DFT results

Calculations on NaZn2BO3F2 [R-3c] (P = 5 GPa) with optB88-vdW yield a relative enthalpy ΔH vs. the R32 polymorph of 0.000 meV atom⁻¹.
Calculations on Zr3Cu4Ge2 [P-62m] (+2% uniaxial strain along [1-100]) with r2SCAN+rVV10 yield a DOS within ~0.2 eV of EF of 0.360 states/eV per atom.
With PBEsol, we obtain for SnSiGe2 [P3m1] (+0.75% biaxial strain in the (0001) plane) a V/N of 25.0 Å³/atom.
With PBE, we obtain for MoGeSi [Cmcm] (+2.25% shear, axes [100] and [010]) a mean nearest-neighbour distance of 2.637 Å, a shortest Ge nearest-neighbour distance of 2.635 Å and a longest center-to-vertex distance in the Ge coordination polyhedron of 2.753 Å.
With revTPSS, we obtain for a sheet of C a WF of 4.15 eV.
Calculations on α-MoB2 [P6/mmm] with PBEsol yield a volumetric mass density of 7.534 g/cm³, a mean nearest-neighbour distance of 1.961 Å, a unit-cell parameter a of 3.022 Å, a c-axis lattice parameter of 3.276 Å and an avg. NN distance at the Mo site (12 neighbors) of 2.393 Å. Measurements on MoB2 (P6/mmm) find a density of 7.78 g/cm³ (AlB2 type, X-ray density) and a = 3.05, c = 3.113 Å (AlB2 type, high-temperature form).
Calculations on HfTi3O8 [P-4m2] with PET-MAD-S 1.6 (machine-learned potential) yield a V/N of 12.0 Å³/atom.
Calculations on SrPd2As2 [I4/mmm] (biaxially strained by +2% in the (001) plane) with PET-OMat-S (machine-learned potential) yield a V/N of 20.8 Å³/atom.
With PBE, we obtain for A15 Nb3Au a lowest optical phonon frequency at Γ (imaginary shown as negative) of 77.15 cm-1.
With LAK, we obtain for FePtNi2 [Cmmm] a computed bandgap of 0.00 eV.
Calculations on EuRhPdAl9 [P-6m2] with SevenNet-l3i5 (machine-learned potential) (remark: without LO-TO splitting) yield a highest optical phonon frequency at Γ of 452 cm-1.
Calculations on Na5Cl4Br [R-3m] (biaxially strained by +2.4% in the (11-20) plane) with PBEsol yield a c-axis lattice parameter of 50.35 Å, a volumetric mass density of 2.371 g/cm³, a mean nearest-neighbour distance of 2.839 Å, a shortest Br nearest-neighbour distance of 2.939 Å, a longest center-to-vertex distance in the Br coordination polyhedron of 2.978 Å and an out-of-plane strain normal to (11-20) of -1.637 %.
Calculations on GeF2 [Pnma] (uniaxial strain ∥ [010]: +3%, transverse dimensions constant) with vdW-DF yield a me* of 1.08 m_e.
Calculations on TaC [F-43m] with PBEsol yield a volumetric mass density of 11.65 g/cm³, a mean nearest-neighbour distance of 2.075 Å, a unit-cell parameter a of 4.791 Å and an avg. NN distance at the Ta site (4 neighbors) of 2.075 Å. Measurements on TaC (fcc, Fm-3m) find a density of 14.5 g/cm³.
With r2SCAN+D3(BJ), we obtain for LiBiI4 [C2/m] (remark: doubtful) a mh* (harmonic average over directions) of 2.000 m_e.
With r²SCAN, we obtain for Th2BiN2 [I4/mmm] a lowest optical phonon frequency at Γ (imaginary shown as negative) of 51.58 cm-1.
With PBE, we obtain for ZrTiO4 [I-4m2] (biaxially strained by +3% in the (001) plane) an out-of-plane strain normal to (001) of -3.537 %.
Calculations on wurtzite AlN [P63mc] with PBE yield a mh* (harmonic average over directions) of 0.651 m_e.
Calculations on Fe4CdB4Pb [Cmmm] (P = 8 GPa) with PBE yield a magnetic moment per atom of 0.42 μ_B/atom.
Calculations on TaNbN2 [P4/mmm] with PBE yield a V/N of 10.8 Å³/atom.
Calculations on a two-dimensional (2D) nanosheet of W2SeTe3 (uniaxial ΔL/L0 = +0.75% along the in-plane direction orthogonal to a shortest lattice vector) with PBE yield a transverse in-plane strain ε_trans of -0.124 %.
Calculations on SnZnO2 [P4/nmm] with rev-vdW-DF2 yield a computed bandgap of 1.32 eV.
Calculations on Sc3TaO7 [C2221] with PBEsol yield a unit-cell parameter a of 7.205 Å, a b-axis lattice constant of 9.990 Å, a c-axis lattice parameter of 7.065 Å, a volumetric mass density of 5.588 g/cm³, a mean nearest-neighbour distance of 2.015 Å and a shortest Sc nearest-neighbour distance of 2.052 Å.
With PBE, we obtain for Ga3Al5N8 [P3m1] (P3m1 order with 25% unlike pairs) (remark: doubtful: it includes the strain energy of another functional's geometry) a formation energy per atom of -1.17 eV per atom.
With MACE-MPA-0 (machine-learned potential), we obtain for GaAlP2 [P3m1] (-1.5% [0001] uniaxial strain) a V/N of 20.8 Å³/atom.
Calculations on InAlNAs [R3m] with optB88-vdW (remark: doubtful) yield a DOS within ~0.2 eV of EF of 0.278 states/eV per atom and a mean Fermi speed of 7.023 10⁵ m/s.
With PBEsol, we obtain for Ba3PbNb2O9 [P63/mmc] (+1% biaxial strain in the (0001) plane, other dimensions held) an E_strained − E_unstrained of 1.967 meV atom⁻¹ and an average in-plane stress (tensile positive) of 2.068 GPa.
Calculations on VFeB [P-62m] with MACE-MPA-0 (machine-learned potential) yield a V/N of 9.2 Å³/atom.
Calculations on YInAl2N4 [Pmmm] (P = 2.5 GPa) with HSE06@PBE yield a computed bandgap of 2.17 eV.
Calculations on InBSCl4 [F-43m] with PBE yield a formation energy per atom of -0.33 eV per atom.
Calculations on HgGa2S4 [P-42m] with r²SCAN yield a me* of 0.18 m_e.
With PBE, we obtain for La4Rh3 [I-43d] (+1.5% biaxial strain in the (110) plane) a DOS within ~0.4 eV of EF of 0.589 states/eV per atom, an E_strained − E_unstrained of 2.574 meV atom⁻¹ and an average in-plane stress (tensile positive) of 1.098 GPa.